- cubic zinc-blende AlN with 8.33% of the cations substituted by Sr and 8.33% by Hf, zero stress, one Al₄₀Sr₄Hf₄N₄₈ special quasirandom structure (SQS): DFT-LDA (remark: not checked against measurements) energy relative to the wurtzite phase 49.4 meV per formula unit
- NaCl-type ZnO with Co substituting 8.33% of the cations, zero stress, one Zn₄₄Co₄O₄₈ special quasirandom structure (SQS): DFT-LDA (remark: the same calculation in r2SCAN+rVV10 missed its lab check; a structure has almost no gap, so the k-mesh may be too coarse) energy relative to the wurtzite phase 198.6 meV per formula unit